Calculated properties

Formula	Symmetry	Functional	Result
InGaAl3N5	Imm2	DFT (PBEsol)	electron band mass 0.23 m_e
Sc3Rh2Ag	P4/mmm	DFT (PBEsol)	compression modulus 121 GPa